corundum (Al₂O₃), tungsten interstitial defect by HSE06 (remark: a lower state may be missing; the guest may have taken a host atom's site; this method missed its lab check on levels) -> zero-phonon line (ZPL) for hole capture at q = +2 4.62 eV, Franck-Condon shift dFC for capture of a hole by a center of charge +2 2.86 eV, luminescence band maximum for radiative capture of a hole by the defect with charge +2 1.76 eV, photoluminescence linewidth at 300 K for recombination of a valence-band hole with the defect in charge state +2 1.04 eV
Σ3 (111)[1-10] STGB in fcc Ag by r2SCAN -> r_void,max (void center to nearest nucleus) 2.05 angstrom
Si-O bond-breaking step for hydrogen silsesquioxane (cluster model SiH(OH)₂-OSiH₃) reacting with H₃PO₄ in water, associative attack at 1 molar etchant, with 3 more water molecules included explicitly by ωB97M-V/SMD//B3LYP-D4 (remark: this method missed its lab check) -> electronic energy of the post-reactive complex measured from the reactants at infinite separation -38.5 kJ/mol
clean molybdenum (110) surface, reaction [C5H4N]* + Ru(EtCp)2 → EtCp* + [C5H4N]Ru(EtCp)* (Ru(EtCp)2 = bis(ethylcyclopentadienyl)ruthenium) at a full inhibitor layer of pyridine (bound by pyridine → C5H4N* + ½ H2; 4.6 per nm²), less one molecule per cell,, 1.54 nm² supercell, gas pressure 10 Pa by transition-state theory on rev-vdW-DF2//r²SCAN+rVV10 (remark: not checked against measurements; from a constrained structure, not a true saddle; the final products' energy is unknown; with estimated vibrations) -> log10 of the net turnover frequency in s⁻¹ at 150 °C, neglecting competing reactions -35.2, log10 of the net turnover frequency in s⁻¹ at 250 °C, neglecting competing reactions -28.7, log10 of the net turnover frequency in s⁻¹ at 350 °C, neglecting competing reactions -24.3
amorphous indium gallium zinc oxide with an atomic ratio of In:Ga:Zn = 1:1:4, Ga atom (bonded to 4 O; 3.97 Å from the defect) (the lower in coupling of 2 such) at an O vacancy holding one H (charge -1; as H on metal; the missing O was bonded to 4 Zn; nearest metals Zn at 1.5 Å, Zn at 1.7 Å, In at 2.1 Å, Zn at 2.7 Å and Zn at 3.3 Å) by HSE06 on r²SCAN geometries (remark: such values missed their lab check; a learned potential made the glass; it may ionize in a larger cell; metals trap two of the electrons, and in HSE06 such forms are almost never as stable as charge +1) -> quadrupole interaction constant C_Q of the ⁷¹Ga nucleus 9.5 MHz
ZrI4 adsorbed on Si-terminated ZrSi2(021) (axes c < a < b) by optB88-vdW//rev-vdW-DF2 (remark: the same calculation in rev-vdW-DF2 missed its lab check; some starts fell apart, so it may be short-lived) -> adsorption energy, with more negative values meaning stronger binding -2.26 eV, formation energy referenced to solid Zr and gas-phase HI and H₂ -7.60 eV
wurtzite GaN [P63mc], vacancy of Ga next to interstitial H, net spin 1 μB at charge +1 and 2 μB at charge 0 by HSE06 (remark: the spin is unsure; may be a broken-symmetry spin state; such barriers missed their lab check, and real ones can be far lower) -> activation barrier for capture of a hole at charge 0, Marcus model 0.01 eV
Mg-doped polar orthorhombic Hf₀.₅Zr₀.₅O₂ (Pca2₁) with Mg on 3.12% of cation sites and charge-compensating vacancies on 1.56% of O sites, ε = +1% (biaxial), (111) film, Zr₁₆Hf₁₅MgO₆₃ SQS supercell, uniform P reversal, spacer and polar layers trading places by r²SCAN+rVV10 (remark: not checked against measurements; the band's highest image may be no saddle; another path to the same state is lower) -> ferroelectric switching energy barrier 79.3 meV per formula unit
amorphous SiO2 on amorphous InGaZnO4 (model 2), In atom (bonded to 5 O at 2.12 to 2.19 Å and 1 F at 2.36 Å; bonded to the added F; 1.8 Å into the amorphous InGaZnO4 from the interface) at an O vacancy with added 2 F (charge 0; 1.5 Å into the amorphous InGaZnO4 from the interface) in a stack by PBEsol ΔSCF on HSE06 geometries (remark: atoms' shifts narrowly missed their lab check; one small model of the interface; includes a wider rearrangement of the stack) -> defect-induced shift in the In 3d binding energy of the same atom 0.58 eV, In 3d chemical shift due to initial-state effects, relative to the same atom in the defect-free system 0.56 eV, contribution of final-state screening to the indium 3d XPS shift compared with the same atom without the defect 0.02 eV
Ni at the Σ5 (310)[001] symmetric tilt grain boundary in fcc Rh, one solute atom per 0.91 nm² by RPBE (remark: the same calculation in r2SCAN missed its lab check) -> solute segregation energy to the lowest-energy site from a substitutional site in bulk Rh (negative if bound) -0.17 eV
amorphous HfO2 with 6.7 OH per nm², butyl(dimethylamino)dimethylsilane adsorbed, 1.19 nm² cell by HSE06-D3(BJ)//r²SCAN+rVV10 (remark: not checked against measurements; crowded by its periodic images; one patch of a glass that a learned potential made) -> energy change on adsorption of the intact molecule (negative if bound) -1.59 eV
SiH₂I₂* → SiH₂I* + I* step on the Ni-terminated δ-Ni₂Si(100) slab (axes b < a < c) by rev-vdW-DF2 (remark: this method missed its lab check; it probably has a faster way to split) -> TS energy vs. gas-phase reactant -2.34 eV